According to LAK on r2SCAN geometries, AlAs (F-43m) at a substitutional C doping level of 6.8×10²⁰ cm⁻³ (As-site dopant fraction x = 3.12%) (periodically repeated neutral dopants, lattice constants fixed at the undoped r2SCAN values, no SOC) (remark: not checked against measurements) has an Ω_cell × rms hole–dopant matrix element Mkk′ for k and k′ 0.55 Å⁻¹ apart at 0.17 eV from the band edge of 55 eV Å³.

According to DFT-HSE06, H_i near the m-ZrO2(001)/a-SiO2 interface (distance to interface 1 = 0.4 Å, in a-SiO2, CN(O) = 1 at q = +1, CN(Zr) = 2 at q = -1) (remark: one site in one model; a metastable level; the H stays a proton, with its electrons on the stack's own atoms; its depth differs with its charge; this method missed its lab check) has an ε(0/-1) − E_VBM (monoclinic ZrO2) of 3.48 eV, an energy of the monoclinic ZrO2 CBM above the (0/-1) defect transition level of 1.73 eV, a Fermi level above the amorphous SiO2 VBM at which charge states 0 and -1 have equal formation energy of 4.02 eV and a thermodynamic transition level (0/-1), energy below the conduction band minimum of amorphous SiO2 of 3.46 eV.

At the DFT-HSE06 level, Cu on the Zn site paired with Li on the Zn site (Cu_Zn–Li_Zn) in wurtzite ZnO (charge -1, spin 1/2, about Cs symmetry, nucleus: O with 3 Zn at 1.95 to 1.96 Å and 1 Cu at 2.00 Å, 2.0 Å from the atom with the most spin) (remark: the sign means little, as η is near 1) shows a nuclear quadrupole coupling constant of ¹⁷O of -0.83 MHz and a ηQ of 0.92.

According to r2SCAN on HSE06 geometries, Ag on the Sn site (Ag_Sn) in tetragonal rutile SnO2 (charge 0, spin 1/2, about C2h symmetry, nucleus: Sn with 6 O at 2.06 to 2.07 Å, 5.73 Å from the atom with the most spin, mean of 4 alike) (remark: the isotropic part lacks core polarization) has an a_iso(¹¹⁹Sn) of 10.5 MHz and an anisotropic ¹¹⁹Sn hyperfine coupling constant b (A∥ = a + 2b) of -0.12 MHz.

At the B3LYP-D4/C-PCM level, the intermediate in the aqueous cleavage of the Si-O bond of Si(OSiH3)(CH3)2-OSiH3 (a cluster model of a low-k organosilicate) by H3PO4 with H3O⁺ (3 further explicit waters, etchant at 1 mol/L, its parts already together, associative path; at this point: adduct) shows a Si–O distance to the leaving group of 2.078 Å.

According to HSE06 on r2SCAN geometries, an O atom (neighbours Ga at 1.86 Å (which has 4 O), Ga at 1.89 Å (5 O), Ga at 1.99 Å (4 O); 2.48 Å from the defect) at an O vacancy (charge +1; the missing O was bonded to 2 Ga and 1 Zn; nearest metals Ga at 1.6 Å, Zn at 1.8 Å, Ga at 3.1 Å, Zn at 3.3 Å and Ga at 3.5 Å) in non-crystalline Ga-Zn oxide of metal composition Ga:Zn = 2:1 (remark: not checked against measurements; a learned potential made the glass; this form is never the stable one in HSE06) has an isotropic component of the ¹⁷O hyperfine tensor of -134 MHz, a principal ¹⁷O HFCC (smallest in magnitude) of -118 MHz, an intermediate-magnitude ¹⁷O A-tensor principal component of -119 MHz and a largest-magnitude principal value of the ¹⁷O hyperfine tensor of -166 MHz.

According to transition-state theory on r2SCAN+rVV10, the reaction SiH2Cl2(g) → SiHCl2* + H* (dissociative adsorption) at two top atoms that face each other across a trough (bare Si and bare Si) on Si(110) surface with all other surface sites capped by H (1.25 nm² surface cell) (remark: this method missed its lab check on barriers; a barrierless path may exist) has a log rate (base 10, s⁻¹ per free site) with the gas at 1 Torr as the initial state, at 400 °C of 3.1, a log rate (base 10, s⁻¹ per free site) with the gas at 1 Torr as the initial state, at 600 °C of 2.8, a log rate (base 10, s⁻¹ per free site) with the gas at 1 Torr as the initial state, at 800 °C of 2.7 and a log rate (base 10, s⁻¹ per free site) with the gas at 1 Torr as the initial state, at 1000 °C of 2.7.

According to harmonic transition-state theory on rev-vdW-DF2, the reaction Ir(CH3C(O)CHC(CH2)O)* → Ir* + CH3C(O)CHC(CH2)O* on Ir(100) (remark: this method missed its lab check on barriers; the barrier may be too low, as DFT didn't follow the whole path) has a log10 kf(200 °C) in s⁻¹ of 5.3, a log10 kf(300 °C) in s⁻¹ of 6.6, a log10 kf(400 °C) in s⁻¹ of 7.5 and a log10(k_rev/s⁻¹) at 300 °C, per site at unit coverages of 7.8.

According to PBEsol (partly with r2SCAN force constants) + T-matrix, Ta on Si's site in 3C-SiC [F-43m] (charge +1) (remark: not checked against measurements; the defect's scattering is probably a little low; a charged defect's resonance can depend on the cell's size; from a small supercell, whose images affect the defect strongly) has a lowest phonon resonance frequency (sharp or broad resonance) in the scattering phase shifts of 3.8 THz.

At the RPBE on rescaled r2SCAN geometries level, Br at a vacancy trap on the Ta sublattice of TaC [Fm-3m, No. 225] (Br in V_Ta (5 Ta, 9 C nearby), displaced host C, solution energy with vacancy formation, Br from HBr, H2 released, μ_Ta = elemental Ta) (remark: not checked against measurements) shows a solution energy E_sol excluding zero-point energy of 9.46 eV and a solution energy including r2SCAN zero-point energy of 9.48 eV.

According to HSE06 ΔSCF on r2SCAN geometries, a Zn atom (neighbours O at 1.90, 1.95, 2.00 and 2.02 Å; nearest metal Zn at 3.06 Å; 2.7 Å from the defect) at an O vacancy (charge +2; the missing O was bonded to 1 In, 1 Ga and 1 Zn; nearest metals Zn at 2.7 Å, Zn at 2.7 Å, Ga at 2.8 Å, In at 3.1 Å and Ga at 3.6 Å) in amorphous indium gallium zinc oxide with an atomic ratio of In:Ga:Zn = 2:1:2 (remark: not checked against measurements; a learned potential made the glass; includes a lasting rearrangement of the glass; without the cell's charged background, about 0.2 eV higher per unit of positive charge) has a Zn 2p XPS binding energy shift vs. the mean over Zn atoms in the defect-free film of 0.04 eV.

According to rev-vdW-DF2, NbF5 on Si-terminated NbSi2(10-12) with 16.9 Nb atoms per nm² preadsorbed (surface cell area 1.53 nm²) (remark: this method missed its lab check on clean surfaces; the surface itself rearranges; an adsorbed state may be short-lived; it may split as it lands; the layer has a lower arrangement that the search missed; the layer is metastable) has an E_ads (negative if bound) of -5.03 eV.

At the RPBE//r2SCAN+rVV10 level, the removal of one surface atom as SrF2(g) on tetragonal SrTiO3(001) (TiO2 termination), clean at the outset, carrying 14.9 adsorbed HF per nm² (1.21 nm² surface cell) (remark: not checked against measurements; a rebuilt layer, which a real surface needn't reach; an upper bound) shows an E_removal (easiest site found, any ligands from the surface) of 3.61 eV.

At the DFT-r2SCAN level, an In atom (bonded to 6 O; 3.99 Å from the defect) at an O vacancy (charge 0; the missing O was bonded to 3 In and 1 Zn; nearest metals Zn at 1.6 Å, In at 2.1 Å, In at 2.3 Å, In at 2.8 Å and In at 2.9 Å) in amorphous In-Ga-Zn oxide (In:Ga:Zn = 5:1:6) (remark: not checked against measurements; a learned potential made the glass; with the core hole its sign may differ) shows an initial-state In 1s core-level binding energy shift relative to the In average in the defect-free film of -0.61 eV and an initial-state ΔBE(In 1s) vs. the same atom without the defect of -0.17 eV.

At the rev-vdW-DF2 level, the band of the rock of CH3 bonded to Al (mixed with the rock of CH3 bonded to Al and Mo; the higher in wavenumber of 2 such; one mode per cell) at the reacting site after the step AlMe3 → AlMe2* + Me* on bare Mo(110) (1.1 nm² cell) (remark: not checked against measurements; the product may have lower forms) shows an infrared intensity per cell for polarization perpendicular to the surface of 11 km/mol.

According to ωB97M-V//ωB97X-D3(BJ), the product complex of the gas-phase ligand exchange Mo((CH3)3CN)2(N(CH3)2)2 + SiH2Cl2 → MoH((CH3)3CN)2(N(CH3)2) + SiHCl2N(CH3)2 (calculated as a singlet) (remark: not checked against measurements) has a relative enthalpy ΔH at 298 K (isolated reactants taken as zero) of -80.2 kJ mol⁻¹.

At the r2SCAN+rVV10 + harmonic transition-state theory on rescaled rev-vdW-DF2 geometries and vibrations level, N migration toward the Ni/Si-terminated (010) face of NiSi from just beneath it (cell convention b < a < c, N, 1.7 nm⁻², most stable site with depth d ≤ 2.15 Å → most stable site on the surface) (remark: not checked against measurements; a host atom moved far off its site; metastable, as a structure with a displaced host atom lies lower; a whole plane shifted sideways, so it may depend on the slab's size) shows a decadic logarithm of the 200 °C rate coefficient in s⁻¹ of 11.8, a decadic logarithm of the 300 °C rate coefficient in s⁻¹ of 12.0 and a decadic logarithm of the 400 °C rate coefficient in s⁻¹ of 12.1.

According to DFT-r2SCAN, the MgAl2O4 (311) surface [Fd-3m, No. 227] (spinel, 14.6 Å thick slab relaxed in a 1×1 surface cell, split-plane termination with O outermost on both faces, O atom lying 0.47 Å beneath the topmost atom of one face) (remark: may depend on the slab's thickness) has a z − z_bulk (z along the outward surface normal) of -0.03 Å, an in-plane displacement from the bulk position of 0.05 Å, a Bader charge of -1.66 e and a minimum O-Al distance of 1.866 Å.

According to RPBE//r2SCAN+rVV10, the etch step (*Ge)SiCl3 + Cl(g) → *Ge• + SiCl4(g) (Cl• breaking the last Si-Ge back bond, from the Si side) on Ge(111) with every top Ge atom bearing a single H (1.25 nm² surface cell) (remark: not checked against measurements; without the halogen atom's spin-orbit coupling) has a minimum ΔE_rxn over the sites sampled (separated reactants → separated products) of -2.29 eV.

According to r2SCAN+rVV10, GaN(10-10) with NH2 singly capping each uppermost Ga and H singly capping each uppermost N, 6.1 NH2 per nm² of which are substituted by F (0.99 nm² surface cell) (remark: from a provisional projection) has an initial-state average ICOHP of the back bonds to N left unbroken, for surface Ga that gains 1 added F neighbours of -5.46 eV and an average Ga-N back-bond ICOHP after surface modification (unbroken bonds, surface Ga with 1 added F) of -5.58 eV.

At the r2SCAN ΔSCF on r2SCAN+rVV10 geometries level, an F atom (bonded to C, and to W of the surface; one of 3 alike) of intact adsorbed hexafluorobutadiene on bare W(110) (coverage 0.88 per nm²) (remark: its lab check passed, but had no case like this; at best metastable, as a reacted form is lower) shows a F 1s binding energy (referenced to the Fermi level, calibrated to one measured line) of 685.51 eV.

According to r2SCAN-D4/SMD//B3LYP-D4, the reaction in which Br2 in water oxidizes the gallium–nitrogen bond of the GaN model cluster GaCl2(H2O)-NH2 (3 extra explicit H2O, [etchant] = 1 M, multistep oxidation pathway) (remark: this method missed its lab check; the vibrations don't confirm a saddle; includes the metal's uptake of water; the metal may hold too few waters) has a Gibbs free energy of TS2 (Br–Br bond cleavage) relative to the separated reactants at 25 °C of 56.9 kJ mol⁻¹ and a relative Gibbs energy of TS4 (Ga-N bond breaking, 25 °C, separated reactants set to zero) of 45.2 kJ mol⁻¹.

At the r2SCAN + Kubo-Greenwood on PBEsol geometries level, random substitution of tantalum by gallium in Ta [Im-3m, No. 229] (concentration of 3.0 per 100 host sites, no thermal vibrations, isotropic average) shows a residual electrical resistivity of 16.5 μΩ-cm and a ratio of residual resistivity ρ0 to defect content of 5.5 μΩ cm per % of sites.

According to DFT-r2SCAN, an O atom (bonded to 3 In and 1 Zn; 2.83 Å from the defect) at an O vacancy holding one H (charge -1; as H on metal; the missing O was bonded to 2 In and 2 Zn; nearest metals Zn at 1.8 Å, Zn at 2.0 Å, In at 2.1 Å, In at 2.6 Å and Zn at 3.8 Å) in amorphous InGaZnO4 (remark: not checked against measurements; a learned potential made the glass; it may ionize in a larger cell; metals trap two of the electrons, and in HSE06 such forms are almost never as stable as charge +1; without the cell's charged background, about 0.2 eV higher per unit of positive charge; with the core hole its sign may differ) has an initial-state O 1s core-level binding energy shift relative to the O average in the defect-free film of -0.14 eV and an initial-state ΔBE(O 1s) vs. the same atom without the defect of 0.35 eV.

At the r2SCAN+rVV10 level, t-phase (P42/nmc) HfO2 containing 6.25 at.% Sr on a cation basis and compensating V_O on 3.12% of the O sites, with Sr successively filling adjacent cation planes parallel to (001) of the polar phase (Hf30Sr2O62 supercell, cell shape and volume relaxed to zero stress) (remark: this method missed its lab check; the tetragonal cell is distorted, and is tetragonal only on average) shows a relative energy with respect to the ferroelectric Pca2_1 phase of 10.1 meV per formula unit.

According to DFT-r2SCAN, C on the Al site (C_Al) in InAlP2 [P-4m2, No. 115] has a nearest-neighbor C-P distance (charge state +1) of 1.98 Å, a displacement of C from the lattice site in charge state +1 of 0.01 Å, a nearest-neighbor C-P distance (charge state 0) of 1.86 Å, a displacement of C from the lattice site in charge state 0 of 0.60 Å, a nearest-neighbor C-P distance (charge state -1) of 1.81 Å and a displacement of C from the lattice site in charge state -1 of 0.83 Å.

According to PBEsol on r2SCAN geometries, interstitial Ir in amorphous LaAlO3 (charge state q = +2, electron chemical potential at midgap, average over the cells' most stable sites) (remark: not checked against measurements; a learned potential made the glass) has a formation energy in the Ir-rich limit (bulk Ir reference) of 3.35 eV and an incorporation energy relative to an isolated Ir atom of -5.02 eV.

According to DFT-HSE06, Al on Zr's site next to F on O's site in HfZrO4 [Pc] (polar orthorhombic phase, Hf and Zr in alternate (001) planes, charge +1, spin 1/2, on the O site with 2 Hf and 1 Zr at a mean 2.11 Å, about C1 symmetry, nucleus: O with 1 Al at 1.89 Å, 1 Hf at 2.30 Å and 1 Zr at 2.60 Å, with the most spin) (remark: a lower, rearranged state exists) has a ¹⁷O HFC principal value Aii (lowest in magnitude) of 58.1 MHz, a ¹⁷O principal hyperfine coupling constant (middle by magnitude) of 58.6 MHz, a largest-magnitude principal value of the ¹⁷O hyperfine tensor of -272 MHz and a core-polarisation term of the isotropic ¹⁷O HFCC of 94.7 MHz.

At the DFT-r2SCAN level, a near-interface V_Ga at Al2SiO5/GaN(0001) (0.8 Å into the GaN from interface 1, the Ga face, (0001), of GaN against Al2SiO5, at a site bonded to 3 N + 1 O, Fermi level at the VBM of GaN, against α-Ga) (remark: one site in one model; not checked against measurements) shows a formation energy of the defect with charge q = +1 of 6.83 eV, a formation energy of the defect with charge q = -1 of 8.06 eV, a formation energy of the defect with charge q = -2 of 9.47 eV and a formation energy of the defect with charge q = -3 of 11.54 eV.

At the DLPNO-CCSD(T)/CBS//B3LYP-D4 plus ωB97M-V/SMD solvation level, the rupture of the Si–N linkage of Si(NH2)(OH)2-NH2, a molecular model of silicon nitride, by F⁻ together with NH4⁺ in aqueous medium (3 more waters included explicitly, 1 mol dm⁻³ etchant with its components already associated, proceeds associatively) (remark: this method missed its lab check; the change with temperature is unreliable; ωB97M-V's Si-N barriers are far below those from measured etch rates) shows a log₁₀(k_TST/s⁻¹) per bond (80 °C, [preassociated etchant] = 1 M) of 4.4.

According to DFT-r2SCAN, cation-codoped polar orthorhombic Hf0.5Zr0.5O2 containing Mg (6.25% of cation sites) and Nb (12.5% of cation sites) (zero stress, single Hf13Zr13Nb4Mg2O64 SQS cell, homogeneous polarization switching with polar and spacer layers interchanged) (remark: not checked against measurements) has an activation barrier for ferroelectric switching of 40.1 meV per formula unit, a reaction energy of polarization switching, E_final − E_initial, without dopant rearrangement of 1.0 meV per formula unit and a Ps along c (ΔP/2) of 50.6 μC/cm2.

At the r2SCAN+rVV10 level, the TiN/Al0.67Sc0.33N/TiN stack in short circuit ((0001)-oriented wurtzite film, Ti-terminated (111) electrodes) (8 cation planes thick, ordered alloy with zigzag chains of the rarer cation, rock-salt TiN strained to fit the film, single domain, with 1/3 F added for each outermost cation at its top interface, polarized toward the top interface, planes counted from the interface that the polarization points away from) (remark: not checked against measurements; the electrode is strained by up to 5.6%) shows a DOS at the Fermi level in cation layer 1 of 0.053 per eV per cation, a DOS at the Fermi level in cation layer 2 of 0.0067 per eV per cation, a DOS at the Fermi level in cation layer 3 of 0.00070 per eV per cation, a DOS at the Fermi level in cation layer 4 of 8.1e-05 per eV per cation, a DOS at the Fermi level in cation layer 5 of 6.8e-05 per eV per cation and a DOS at the Fermi level in cation layer 6 of 0.00027 per eV per cation.